{"formula": "C₁₈H₂₀O₄", "sg": "P-1", "xc": "r2SCAN+rVV10", "electron effective mass [m₀]": 1.70}
{"formula": "C₇H₇AgO₃S", "sg": "P2₁/c", "xc": "r2SCAN+rVV10", "electron effective mass [m₀]": 1.40}